Simulation summary

We ran r2SCAN+rVV10 on In2MoO6 (Pbcn) and found that its mean atomic volume is 12.0 Å3/atom.
When the (11-20) surface plane of Ti2Fe3Al (P6_3/mmc) is calculated with r2SCAN, the work function Φ is 3.93 eV.
We ran r2SCAN+rVV10 on the (010) surface plane of AgAsSe (Pnma) and found that its surface energy γ is 0.45 J m-2.
When CuTiS2 (R3m) (spin polarization neglected) is calculated with r2SCAN+rVV10, the mean atomic volume is 16.2 Å3/atom.
We ran r2SCAN on Mg3Ru2In5 (Cmme) and found that its crystallographic density Dx is 5.97 g/cc, its energy relative to the most stable decomposition products is 37 meV/atom, its cohesive energy is 3.13 eV atom⁻¹ and its density of states at the Fermi energy is 0.47 per eV per atom.
When ZrTcBN (Cmcm) is calculated with the RPA on the bulk modulus (on r2SCAN's orbitals), the RPA bulk modulus is 311 GPa.
We ran r2SCAN on SrZnS2 (Pmn21) and found that its mean atomic volume is 23.8 Å3/atom.
We ran r2SCAN+rVV10 on Sr2ZrSe4 (P2_1/c) and found that its mean atomic volume is 27.4 Å3/atom.
We ran r2SCAN on AuInHfF6 (P-1) and found that its crystallographic density Dx is 7.77 g/cc, its energy relative to the most stable decomposition products is 43 meV/atom, its cohesive energy is 5.02 eV atom⁻¹ and its density of states at the Fermi energy is 0.05 per eV per atom.
When EuTiCr3As5 (Cm) is calculated with r2SCAN (remark: the magnetic order is undecided), the net magnetization is 0.95 μ_B/atom.
When I-Cu2WS4 is calculated with r2SCAN+D4, the crystallographic density Dx is 4.91 g/cc and the energy relative to the most stable decomposition products is 29 meV/atom.
We ran r2SCAN with spin-orbit coupling in second variation on MnTiO3-II and found that its orbital magnetic moment of the most magnetic atom (r2SCAN) is -0.002 μ_B.
When Ca2NiCoN2 (Pmmm) is calculated with r2SCAN, the maximum local moment m_max is 1.38 μ_B, the saturation magnetization is 0.00 T and the energy by which FM order is favored over the best competing order is -142 meV per magnetic atom.
When Ti4CrFeC4H2 (P4mm) is calculated with PBEsol, the mean atomic volume is 9.0 Å3/atom.
We ran r2SCAN on Ni5Fe6TiO16 (P2/m) and found that its rigidity modulus is 71 GPa and its Young's modulus is 191 GPa.
When ramsdellite MnO2 is calculated with r2SCAN+U, the weak ferromagnetic magnetization μ_0M is 0.7 mT.
When YAu2InSe5 (P6_3/mmc) is calculated with r2SCAN+rVV10, the crystallographic density Dx is 7.19 g/cc, the energy relative to the most stable decomposition products is 276 meV/atom, the cohesive energy is 3.69 eV atom⁻¹ and the density of states at the Fermi energy is 0.48 per eV per atom.
We ran r2SCAN+rVV10 on IrWO5 (Cc) and found that its mean atomic volume is 11.3 Å3/atom.
We ran r2SCAN on GaSiP (Imm2) (spin polarization neglected) and found that its crystallographic density Dx is 3.53 g/cc and its cohesive energy is 3.94 eV atom⁻¹.
When BiCu4O3 (P-1) is calculated with r2SCAN+rVV10, the formation energy is -0.66 eV atom⁻¹.
When Ag2Ta2Se5 (R-3m) is calculated with r2SCAN+rVV10, the formation energy is -0.57 eV atom⁻¹.
When Sc3O4 (P2/c) is calculated with r2SCAN, the crystallographic density Dx is 3.89 g/cc, the energy relative to the most stable decomposition products is 139 meV/atom, the cohesive energy is 6.88 eV atom⁻¹ and the density of states at the Fermi energy is 0.32 per eV per atom.
When Mo3Mn2C (P2_1) is calculated with r2SCAN, the rigidity modulus is 65 GPa and the Young's modulus is 165 GPa.
We ran r2SCAN on MnGeSi2N5 (P2_1/m) and found that its crystallographic density Dx is 4.21 g/cc, its energy relative to the most stable decomposition products is 51 meV/atom and its cohesive energy is 5.28 eV atom⁻¹.